compound	space group	functional	result	experimental value
MgSb₂Te₄	R3̄m	r²SCAN+rVV10, averaged at 300 K	average effective mass of holes 0.44 m0	-
InAlSe3	P61	r²SCAN+rVV10, averaged at 300 K	average effective mass of holes 1.66 m0	-
post-perovskite CaPtO₃	-	r²SCAN, averaged at 300 K, over all directions	average effective mass of holes 2.54 m0	-
La3InTe6	Pnnm	r²SCAN+rVV10, averaged at 300 K	average effective mass of holes 0.92 m0	-
RbCdGeAs2	P-1	r²SCAN+rVV10, averaged at 300 K	average effective mass of holes 0.92 m0	-
SrBi₂O₆	P3̄1m	r²SCAN, without spin-orbit coupling, averaged at 300 K, over all directions	average effective mass of holes 5.31 m0	-
CaMg₂As₂	P3̄m1	r²SCAN, averaged at 300 K, over all directions	average effective mass of holes 0.44 m0	-
CaRh₂O₄	Pnma	r²SCAN+rVV10, averaged at 300 K	average effective mass of holes 7.46 m0	-
chalcopyrite MgSnAs₂	I4̄2d	r²SCAN, without spin-orbit coupling, averaged at 300 K, over all directions	average effective mass of holes 0.51 m0	-
Mg₂CdO₃	Immm	r²SCAN+rVV10, averaged at 300 K	average effective mass of holes 1.38 m0	-
AgMg₂InS₄	Pmn2₁	r²SCAN+rVV10, averaged at 300 K	average effective mass of holes 1.64 m0	-
SrLu2S4	Pnma	r²SCAN+rVV10, averaged at 300 K	average effective mass of holes 0.85 m0	-
ottemannite Sn₂S₃	-	a calculation of effective masses (r²SCAN on HSE06+D3's structure, without spin-orbit coupling)	average effective mass of holes 0.81 m0; smallest principal effective mass of holes 0.56 m0; mh* along the heaviest direction 2.18 m0; DOS effective mass md* for holes 1.33 m0; energy separation between the highest and second-highest valence bands at the VBM k-point 0.27 eV; minimum splitting between the top two valence bands near the VBM 0.00 eV	-
AlN	-	a calculation of effective masses (r²SCAN on HSE06's structure, without spin-orbit coupling)	average effective mass of holes 0.995 m0; smallest principal effective mass of holes 0.41 m0; mh* along the heaviest direction 3.62 m0; DOS effective mass md* for holes 1.74 m0; energy separation between the highest and second-highest valence bands at the VBM k-point 0.25 eV; minimum splitting between the top two valence bands near the VBM 0.15 eV	-
ZrW₂O₈	C2/c	r²SCAN, averaged at 300 K, over all directions	average effective mass of holes 3.56 m0	-
CdTe	-	r²SCAN, averaged at 300 K, over all directions	average effective mass of holes 0.60 m0	hole mass 0.66 m_e (zincblende)